Calculated properties

protonolysis reaction NiHCl(g) + H2(g) → NiH2(g) + HCl(g) | collision-limit rate theory on PBE0-D3(BJ)//ωB97X-D3(BJ) (remark: the same calculation in ωB97M-V missed its lab check on rates; no saddle was found, and the real rate may be far lower; a ground state's spin is unsure; one step's saddle wasn't found in DFT) | common logarithm of an upper bound on the second-order rate coefficient in cm³ molecule⁻¹ s⁻¹ at 100 °C in the infinite-pressure limit -27.9 | common logarithm of an upper bound on the second-order rate coefficient in cm³ molecule⁻¹ s⁻¹ at 200 °C in the infinite-pressure limit -23.8 | common logarithm of an upper bound on the second-order rate coefficient in cm³ molecule⁻¹ s⁻¹ at 300 °C in the infinite-pressure limit -21.1 | common logarithm of an upper bound on the second-order rate coefficient in cm³ molecule⁻¹ s⁻¹ at 400 °C in the infinite-pressure limit -19.3
protonolysis reaction TiH2I2(g) + H2(g) → TiH3I(g) + HI(g) | collision-limit rate theory on PW6B95-D3(BJ)//ωB97X-D3(BJ) (remark: the same calculation in ωB97M-V missed its lab check on rates; no saddle was found, and the real rate may be far lower) | common logarithm of an upper bound on the second-order rate coefficient in cm³ molecule⁻¹ s⁻¹ at 100 °C in the infinite-pressure limit -34.8 | common logarithm of an upper bound on the second-order rate coefficient in cm³ molecule⁻¹ s⁻¹ at 200 °C in the infinite-pressure limit -29.2 | common logarithm of an upper bound on the second-order rate coefficient in cm³ molecule⁻¹ s⁻¹ at 300 °C in the infinite-pressure limit -25.5 | common logarithm of an upper bound on the second-order rate coefficient in cm³ molecule⁻¹ s⁻¹ at 400 °C in the infinite-pressure limit -22.9
ligand-exchange pathway from CoCl2 + Zn(C2H5)2 to Co(C2H5)Cl + Zn(C2H5)Cl in the gas phase | collision-limit rate theory on r2SCAN-D4//ωB97X-D3(BJ) (remark: not checked against measurements; no saddle was found, and the real rate may be far lower; the pair may be trapped as a complex) | common logarithm of an upper bound on the second-order rate coefficient in cm³ molecule⁻¹ s⁻¹ at 100 °C in the infinite-pressure limit -9.6 | common logarithm of an upper bound on the second-order rate coefficient in cm³ molecule⁻¹ s⁻¹ at 200 °C in the infinite-pressure limit -9.6 | common logarithm of an upper bound on the second-order rate coefficient in cm³ molecule⁻¹ s⁻¹ at 300 °C in the infinite-pressure limit -9.5 | common logarithm of an upper bound on the second-order rate coefficient in cm³ molecule⁻¹ s⁻¹ at 400 °C in the infinite-pressure limit -9.5
the gas-phase protolysis Ir(acac)(cod) + (CH3)3CNH2 → Ir((CH3)3CNH)(cod) + Hacac, Hacac: acetylacetone (enol), acac: acetylacetonate, cod: 1,5-cyclooctadiene | collision-limit rate theory on r2SCAN-D4//ωB97X-D3(BJ) (remark: the same calculation in ωB97M-V missed its lab check on rates; no saddle was found, and the real rate may be far lower) | common logarithm of an upper bound on the second-order rate coefficient in cm³ molecule⁻¹ s⁻¹ at 100 °C in the infinite-pressure limit -29.2 | common logarithm of an upper bound on the second-order rate coefficient in cm³ molecule⁻¹ s⁻¹ at 200 °C in the infinite-pressure limit -24.9 | common logarithm of an upper bound on the second-order rate coefficient in cm³ molecule⁻¹ s⁻¹ at 300 °C in the infinite-pressure limit -22.1 | common logarithm of an upper bound on the second-order rate coefficient in cm³ molecule⁻¹ s⁻¹ at 400 °C in the infinite-pressure limit -20.1
protonolysis reaction Al(CH3O)2Cl(g) + CH3OH(g) → Al(CH3O)3(g) + HCl(g) | collision-limit rate theory on CCSD(T)//ωB97X-D3(BJ) (remark: the same calculation in ωB97M-V missed its lab check on rates; no saddle was found, and the real rate may be far lower) | common logarithm of an upper bound on the second-order rate coefficient in cm³ molecule⁻¹ s⁻¹ at 100 °C in the infinite-pressure limit -13.7 | common logarithm of an upper bound on the second-order rate coefficient in cm³ molecule⁻¹ s⁻¹ at 200 °C in the infinite-pressure limit -13.0 | common logarithm of an upper bound on the second-order rate coefficient in cm³ molecule⁻¹ s⁻¹ at 300 °C in the infinite-pressure limit -12.6 | common logarithm of an upper bound on the second-order rate coefficient in cm³ molecule⁻¹ s⁻¹ at 400 °C in the infinite-pressure limit -12.3
ligand-exchange pathway from GaH(C2H5)2 + AlH3 to GaH2(C2H5) + AlH2(C2H5) in the gas phase | collision-limit rate theory on PW6B95-D3(BJ)//ωB97X-D3(BJ) (remark: not checked against measurements; no saddle was found, and the real rate may be far lower) | common logarithm of an upper bound on the second-order rate coefficient in cm³ molecule⁻¹ s⁻¹ at 100 °C in the infinite-pressure limit -9.4 | common logarithm of an upper bound on the second-order rate coefficient in cm³ molecule⁻¹ s⁻¹ at 200 °C in the infinite-pressure limit -9.3 | common logarithm of an upper bound on the second-order rate coefficient in cm³ molecule⁻¹ s⁻¹ at 300 °C in the infinite-pressure limit -9.3 | common logarithm of an upper bound on the second-order rate coefficient in cm³ molecule⁻¹ s⁻¹ at 400 °C in the infinite-pressure limit -9.2
insertion HfI4(g) + SiF2(g) → Hf(SiF2I)I3(g) | collision-limit rate theory on PBE0-D3(BJ)//ωB97X-D3(BJ) (remark: the same calculation in ωB97M-V missed its lab check on rates; no saddle was found, and the real rate may be far lower; may be far slower at low pressure; the bond is only partly broken in the product) | common logarithm of an upper bound on the second-order rate coefficient in cm³ molecule⁻¹ s⁻¹ at 100 °C in the infinite-pressure limit -9.5 | common logarithm of an upper bound on the second-order rate coefficient in cm³ molecule⁻¹ s⁻¹ at 200 °C in the infinite-pressure limit -9.5 | common logarithm of an upper bound on the second-order rate coefficient in cm³ molecule⁻¹ s⁻¹ at 300 °C in the infinite-pressure limit -9.5 | common logarithm of an upper bound on the second-order rate coefficient in cm³ molecule⁻¹ s⁻¹ at 400 °C in the infinite-pressure limit -9.8
the gas-phase ligand exchange SiH(N(CH3)2)3 + AlCl3 → SiHCl(N(CH3)2)2 + Al(N(CH3)2)Cl2 | collision-limit rate theory on r2SCAN-D4//ωB97X-D3(BJ) (remark: not checked against measurements; no saddle was found, and the real rate may be far lower; the pair may be trapped as a complex; a second search found a slower path, over a saddle) | common logarithm of an upper bound on the second-order rate coefficient in cm³ molecule⁻¹ s⁻¹ at 100 °C in the infinite-pressure limit -9.9 | common logarithm of an upper bound on the second-order rate coefficient in cm³ molecule⁻¹ s⁻¹ at 200 °C in the infinite-pressure limit -9.8 | common logarithm of an upper bound on the second-order rate coefficient in cm³ molecule⁻¹ s⁻¹ at 300 °C in the infinite-pressure limit -9.7 | common logarithm of an upper bound on the second-order rate coefficient in cm³ molecule⁻¹ s⁻¹ at 400 °C in the infinite-pressure limit -9.6
ligand-exchange pathway from TaH3F2 + AlH3 to TaH4F + AlH2F in the gas phase | collision-limit rate theory on CCSD(T)//ωB97X-D3(BJ) (remark: not checked against measurements; no saddle was found, and the real rate may be far lower; the pair may be trapped as a complex) | common logarithm of an upper bound on the second-order rate coefficient in cm³ molecule⁻¹ s⁻¹ at 100 °C in the infinite-pressure limit -14.3 | common logarithm of an upper bound on the second-order rate coefficient in cm³ molecule⁻¹ s⁻¹ at 200 °C in the infinite-pressure limit -12.9 | common logarithm of an upper bound on the second-order rate coefficient in cm³ molecule⁻¹ s⁻¹ at 300 °C in the infinite-pressure limit -12.0 | common logarithm of an upper bound on the second-order rate coefficient in cm³ molecule⁻¹ s⁻¹ at 400 °C in the infinite-pressure limit -11.4
the gas-phase protolysis Ti(CH3)Cl3 + HCOOH → Ti(HCOO)(CH3)Cl2 + HCl | collision-limit rate theory on CCSD(T)//ωB97X-D3(BJ) (remark: the same calculation in ωB97M-V missed its lab check on rates; no saddle was found, and the real rate may be far lower; a second search found a slower path, over a saddle) | common logarithm of an upper bound on the second-order rate coefficient in cm³ molecule⁻¹ s⁻¹ at 100 °C in the infinite-pressure limit -11.7 | common logarithm of an upper bound on the second-order rate coefficient in cm³ molecule⁻¹ s⁻¹ at 200 °C in the infinite-pressure limit -11.4 | common logarithm of an upper bound on the second-order rate coefficient in cm³ molecule⁻¹ s⁻¹ at 300 °C in the infinite-pressure limit -11.1 | common logarithm of an upper bound on the second-order rate coefficient in cm³ molecule⁻¹ s⁻¹ at 400 °C in the infinite-pressure limit -11.0
the gas-phase protolysis Ni(OH)Cl + H2O → Ni(OH)2 + HCl | collision-limit rate theory on ωB97M-V//ωB97X-D3(BJ) (remark: this method missed its lab check on rates; no saddle was found, and the real rate may be far lower) | common logarithm of an upper bound on the second-order rate coefficient in cm³ molecule⁻¹ s⁻¹ at 100 °C in the infinite-pressure limit -20.3 | common logarithm of an upper bound on the second-order rate coefficient in cm³ molecule⁻¹ s⁻¹ at 200 °C in the infinite-pressure limit -18.1 | common logarithm of an upper bound on the second-order rate coefficient in cm³ molecule⁻¹ s⁻¹ at 300 °C in the infinite-pressure limit -16.6 | common logarithm of an upper bound on the second-order rate coefficient in cm³ molecule⁻¹ s⁻¹ at 400 °C in the infinite-pressure limit -15.5
the gas-phase protolysis Sc(OH)Br2 + H2O → Sc(OH)2Br + HBr | collision-limit rate theory on CCSD(T)//ωB97X-D3(BJ) (remark: the same calculation in ωB97M-V missed its lab check on rates; no saddle was found, and the real rate may be far lower; the pair may be trapped as a complex) | common logarithm of an upper bound on the second-order rate coefficient in cm³ molecule⁻¹ s⁻¹ at 100 °C in the infinite-pressure limit -14.4 | common logarithm of an upper bound on the second-order rate coefficient in cm³ molecule⁻¹ s⁻¹ at 200 °C in the infinite-pressure limit -13.2 | common logarithm of an upper bound on the second-order rate coefficient in cm³ molecule⁻¹ s⁻¹ at 300 °C in the infinite-pressure limit -12.4 | common logarithm of an upper bound on the second-order rate coefficient in cm³ molecule⁻¹ s⁻¹ at 400 °C in the infinite-pressure limit -11.8